First-principles data

Task: estimate the B3LYP-D4/C-PCM with 12 explicit outer waters result for aqueous [Zn(C10H12N2O8)(OH)]³⁻ (octahedral, singlet, ligand bound by 2 amine N and 3 carboxyl O; ligand, in any protonation state: ethylenediaminetetraacetate).
Answer: avg. d(Zn–O_carboxyl) 2.139 Å, mean coordination bond length ⟨Zn–N(amine)⟩ 2.265 Å, average Zn–OH bond length 1.987 Å, number of H-bonds donated to outer-shell waters 1 and number of solute–outer water hydrogen bonds with the solute as acceptor 11